Ca2Ir3CuSi4 (P-4m2, #115) by r²SCAN -> formation energy -0.79 eV/atom
Gd4Fe4O11 (P1, #1) by r2SCAN+U -> energy above hull 94 meV/atom, density 7.29 g/cm³
Fr3Ag2F9 (P-3m1, #164) by HSE06 -> calculated least direct gap 2.91 eV, calculated band gap with spin-orbit coupling 2.89 eV
Sc2Pt2Ge3 (Cmcm, #63) by r²SCAN -> states at the Fermi level per eV per atom of its element (Sc 3d) 0.54, states at the Fermi level per eV per atom of its element (Pt 5d) 0.23, states at the Fermi level per eV per atom of its element (Ge 4s) 0.016, states at the Fermi level per eV per atom of its element (Ge 4p) 0.18